Compound & Symmetry & System & measured & Theory & Remark & Result \\
\hline
LaTiO$_2$N (LTON) & Ima2 & - & - & r2SCAN meta-GGA & - & electronic permittivity 6.84; lowest optical vibration at Γ -110 cm⁻¹; highest vibration at Γ, with the longitudinal shift 843 cm⁻¹ \\
ZnAl$_3$ON$_3$ & P3m1 & temperature: 300, grain: 20 & - & r2SCAN meta-GGA & - & mean lattice thermal conductivity with one isotope of each element at 300 K by the Boltzmann equation in r2SCAN 68.98 W/(m K); share of the heat-carrying phonons' scattering that is by four-phonon collisions at 300 K by the Boltzmann equation in r2SCAN 4.0 %; free path beyond which half of the heat is carried at 300 K by the Boltzmann equation in r2SCAN 124.4 nm \\
Ba$_2$SrCa$_2$Ge$_2$N$_6$ & C2/c & (001) face & - & r2SCAN meta-GGA & - & surface energy 0.9 J/m² \\
BaSr$_3$Cu$_2$O$_6$ (barium strontium copper oxide) & Pmm2 & (001) face & - & r2SCAN meta-GGA & - & surface energy 0.5 J/m² \\
Ti$_3$Sn$_7$O$_{20}$ (titanium tin oxide) & Cmmm & - & - & HSE06 hybrid DFT & - & theoretical band gap 3.7 eV \\
ZnAlSbTe & Pca2$_1$ & - & - & r2SCAN meta-GGA & - & formation energy -0.4 eV per atom \\
Rb$_4$La$_2$BiSbF$_{16}$ & P1 & - & - & r2SCAN meta-GGA & - & electronic permittivity by r2SCAN 2.48 \\
BiTa$_3$O$_9$ (bismuth tantalum oxide) & Pc & - & - & HSE06 hybrid DFT & - & formation energy -2.6 eV per atom \\
ScTiTaMoC$_4$ & P6$_3$mc & spin-orbit: if heavy & - & Ziman's formula (on r2SCAN's electron-phonon coupling, with PBEsol's spin-orbit correction) & - & rise of the phonon-limited resistivity with temperature at 300 K 0.483 % per K \\
AgGaTe$_2$ (silver gallium ditelluride) & I$\bar{4}$2d & - & - & r2SCAN meta-GGA & - & magnetic moment 0.0 μB per atom \\
B$_2$O$_3$ (boric oxide) & Pbcn & temperature: 300 & B2O3 (amorphous): thermal conductivity = 0.58 W/(m K) (300 K) & HSE06 hybrid DFT & - & lattice thermal conductivity along c at 300 K by the Boltzmann equation in HSE06 95.04 W/(m K) \\
intermetallic TiGaAl$_2$ & I4/mmm & - & - & r2SCAN meta-GGA & - & mean ε2 of the transitions between bands from 800 to 2500 nm 14.5; mean absorption of a small sphere in water from 700 to 1350 nm 4.7 μm² per μm³; mean absorption of a small sphere in water from 400 to 700 nm 8.5 μm² per μm³ \\
GaSn$_2$Br$_5$ (gallium tin bromide) & I4/mcm & (001) face, another cut & - & r2SCAN+rVV10 & may be polar & surface energy 0.3 J/m² \\
WO$_3$ (tungstic oxide) & P2$_1$/c & - & WO3 (monoclinic, P21/c): static permittivity = 1000 (298 K, approximate value) & r2SCAN+U & - & static dielectric constant 59 \\
Ba$_7$Ir$_6$O$_{19}$ (barium iridium oxide) & C2/m & - & - & time-dependent r2SCAN & - & main peak of electron energy loss by TDDFT 28.5 eV \\
Na$_3$Cu$_3$SeS$_2$ & Pmmn & - & - & r2SCAN+rVV10 & - & shear modulus 28 GPa; Young's modulus 72 GPa \\
Na$_2$CuTiO$_4$ (sodium copper titanium oxide) & C2/c & - & - & r2SCAN+U & - & density 4.33 g/cm³; energy above competing phases 32 meV/atom \\
TaCoSi (tantalum cobalt silicide) & F$\bar{4}$3m & temperature: 600, bands: hse06, carriers: holes, doping: 19 & - & strained cells' stresses (r2SCAN) & - & longitudinal modulus, as AMSET was given it 387 GPa \\
intermetallic LiNiGaAl & F$\bar{4}$3m & - & - & r2SCAN meta-GGA & - & shear modulus 68 GPa; Young's modulus 171 GPa \\
(As$_2$)(S$_6$)$_2$(As$_4$O$_6$)$_2$ & R$\bar{3}$m & - & - & HSE06+D3 & - & theoretical band gap 2.9 eV \\
RuWO$_4$ (ruthenium tungsten oxide) & Pnc2 & - & - & r2SCAN+U & - & formation energy -1.7 eV per atom \\
Y$_5$Si$_3$O$_{12}$N & P2$_1$/m & - & - & r2SCAN meta-GGA & - & magnetic moment 0.0 μB per atom \\
LuZn$_2$Hf$_2$F$_{15}$ (lutetium zinc hafnium fluoride) & P2/c & - & - & PBE0 & - & formation energy -3.6 eV per atom \\
orthorhombic lanthanum gallium oxide & - & - & - & HSE06 hybrid DFT & - & formation energy -2.8 eV per atom \\